1. monoclinic La$_2$PtGa (P2$_1$/m), (100) surface, 17.1 Å thin film: PBEsol density of states within about 0.2 eV of the Fermi level 1.058 states/eV per atom
2. tetragonal MnNi$_3$ (I4/mmm), (100) surface, 8.8 Å thin film: HSE06 density of states within about 0.2 eV of the Fermi level 0.266 states/eV per atom, spin polarisation near the Fermi level -3.59 %, largest spin moment on one atom 4.175 μB
3. LaRhAsO (P4/nmm), neutral Rh vacancy, 32-atom cell, from the pure elements: rMS-RPBEl (remark: doubtful: it includes the strain energy of another functional's geometry) formation energy 1.32 eV
4. tetragonal V$_2$Ir$_3$Zn (P4/mmm), (110) surface, 7.9 Å thin film: optB88-vdW (remark: doubtful: it includes the strain energy of another functional's geometry) surface energy 2.74 J/m²
5. tetragonal MgLaIrGe$_2$ (I-4m2), (100) surface, 10.4 Å thin film: PBEsol density of states within about 0.2 eV of the Fermi level 0.580 states/eV per atom
6. tetragonal PtNi$_3$ (I4/mmm), neutral $\mathrm{V_{Pt}}$ defect, 32-atom simulation cell, Ni-rich chemical potentials: r2SCAN formation energy 1.75 eV
7. orthorhombic K$_2$CdO$_2$ (Pbcn), (010) surface, 12.3 Å thin film: LDA calculated band gap 1.39 eV
8. orthorhombic OsTe$_2$ (Pnnm), (100) surface, 15.8 Å thin film: r2SCAN mean distance to the nearest neighbour 2.600 Å, distance between the film's outermost nuclei 15.62 Å, shortest distance between two atoms 2.509 Å
9. BaPdIn (C2/m): LDA density of states within about 0.2 eV of the Fermi level 0.669 states/eV per atom
10. RuCuAl (F-43m), Mo substituting for Ru, 6.25% Mo: TM (remark: doubtful) net spin moment of the cell 1.999 μB
11. monoclinic ordered Mg$_{0.25}$Cd$_{0.5}$Zn$_{0.25}$Te (C2): r2SCAN lattice constant a 14.36 Å, lattice constant b 6.432 Å, lattice constant c 12.82 Å
12. tetragonal Sr$_2$Rh$_3$PdGe$_4$ (P-4m2), neutral $\mathrm{V_{Rh}}$ defect (5-fold site), 30 atoms/cell: BEEF-vdW density of states within about 0.4 eV of the Fermi level 0.603 states/eV per atom
13. ZrNb3V8 (P3m1), Ta substituting for V (site 2 of 4), 1 in 24: PBEsol density of states within about 0.4 eV of the Fermi level 1.118 states/eV per atom
14. tetragonal TaCo$_8$ (I4/mmm), neutral $\mathrm{V_{Co}}$ defect (next to 10 Co and 2 Ta), 27-atom simulation cell, Ta-rich chemical potentials: PET-OMat-S (machine-learned potential) formation energy 1.57 eV
15. 1T-NbS$_2$, $\mathrm{C_{S}}$ defect, doped with 12.5% carbon: HSE06 density of states within about 0.4 eV of the Fermi level 0.276 states/eV per atom
16. monoclinic ordered Hf$_{0.5}$Zr$_{0.5}$SSe (C2/m), free-standing 2D crystal, 1 ML: r2SCAN+D3(BJ) cleavage energy 0.33 J/m²